First-principles data

Formula & Symmetry & Method & Result \\
\hline
tetragonal K7O2I2Br & No. 139 & r2SCAN+rVV10 & K 3p electron count per atom (filled states) 6.0; centre of gravity of the occupied K 3p states with respect to the top of the valence band -14.09 eV; O 2p electron count per atom (filled states) 5.4; centre of gravity of the occupied O 2p states with respect to the top of the valence band -0.47 eV; I 5p electron count per atom (filled states) 5.7; centre of gravity of the occupied I 5p states with respect to the top of the valence band -3.46 eV \\
orthorhombic Sc3PtO & No. 63 & r²SCAN & Sc 3d electron count per atom (filled states) 1.8; centroid of the occupied Sc 3d PDOS (EF = 0) -2.21 eV; Pt 5d electron count per atom (filled states) 8.9; centroid of the occupied Pt 5d PDOS (EF = 0) -3.91 eV; O 2p electron count per atom (filled states) 5.0; centroid of the occupied O 2p PDOS (EF = 0) -6.21 eV \\
AgGaGeSe4 & I-4 & r2SCAN+rVV10 & Ag 4d electron count per atom (filled states) 9.8; centre of gravity of the occupied Ag 4d states with respect to the top of the valence band -2.94 eV; Ga 4s electron count per atom (filled states) 1.0; centre of gravity of the occupied Ga 4s states with respect to the top of the valence band -7.25 eV; Ga 4p electron count per atom (filled states) 1.7; Ge 4s electron count per atom (filled states) 1.3 \\
tetragonal ordered NiPtSn0.5Si0.5 & No. 99 & r²SCAN & Ni 3d electron count per atom (filled states) 8.9; centroid of the occupied Ni 3d PDOS (EF = 0) -2.40 eV; Pt 5d electron count per atom (filled states) 9.1; centroid of the occupied Pt 5d PDOS (EF = 0) -4.12 eV; Sn 5s electron count per atom (filled states) 1.4; centroid of the occupied Sn 5s PDOS (EF = 0) -9.02 eV \\
orthorhombic Ca3Mg2Al9 & No. 71 & r²SCAN & Al 3p electron count per atom (filled states) 2.6; centroid of the occupied Al 3p PDOS (EF = 0) -2.89 eV \\
RbAgSe & P63/mmc & r2SCAN+rVV10 & Rb 4p electron count per atom (filled states) 6.0; centre of gravity of the occupied Rb 4p states with respect to the top of the valence band -11.37 eV; Ag 4d electron count per atom (filled states) 9.9; centre of gravity of the occupied Ag 4d states with respect to the top of the valence band -4.09 eV; Se 4p electron count per atom (filled states) 5.1; centre of gravity of the occupied Se 4p states with respect to the top of the valence band -2.41 eV \\
orthorhombic LaGd2Mg3Ir2Pt & No. 38 & r²SCAN & La 5d electron count per atom (filled states) 2.5; centroid of the occupied La 5d PDOS (EF = 0) -2.56 eV; La 4f electron count per atom (filled states) 0.2; centroid of the occupied La 4f PDOS (EF = 0) -1.91 eV; Gd 5d electron count per atom (filled states) 2.3; centroid of the occupied Gd 5d PDOS (EF = 0) -2.54 eV \\
tetragonal Cu2TiSb & No. 123 & r²SCAN & Cu 3d electron count per atom (filled states) 9.7; centroid of the occupied Cu 3d PDOS (EF = 0) -3.31 eV; Ti 3d electron count per atom (filled states) 3.2; centroid of the occupied Ti 3d PDOS (EF = 0) -2.02 eV; Sb 5s electron count per atom (filled states) 1.6; centroid of the occupied Sb 5s PDOS (EF = 0) -10.70 eV \\
monoclinic AgTeF5 & No. 15 & r²SCAN & F 2p electron count per atom (filled states) 5.5; centre of gravity of the occupied F 2p states with respect to the top of the valence band -4.80 eV \\
orthorhombic Mg6Ni2In & No. 71 & r²SCAN & Ni 3d electron count per atom (filled states) 9.1; centroid of the occupied Ni 3d PDOS (EF = 0) -1.65 eV; In 5s electron count per atom (filled states) 1.6; centroid of the occupied In 5s PDOS (EF = 0) -6.01 eV; In 5p electron count per atom (filled states) 3.7; centroid of the occupied In 5p PDOS (EF = 0) -2.68 eV \\
cubic Hf3Co6Ga2 & No. 229 & r²SCAN & Hf 5d electron count per atom (filled states) 3.1; centroid of the occupied Hf 5d PDOS (EF = 0) -2.49 eV; Co 3d electron count per atom (filled states) 7.8; centroid of the occupied Co 3d PDOS (EF = 0) -2.40 eV; Ga 4s electron count per atom (filled states) 1.2; centroid of the occupied Ga 4s PDOS (EF = 0) -7.67 eV \\
tetragonal CuAgIn4 & No. 140 & r²SCAN & In 5p electron count per atom (filled states) 2.0; centroid of the occupied In 5p PDOS (EF = 0) -3.50 eV \\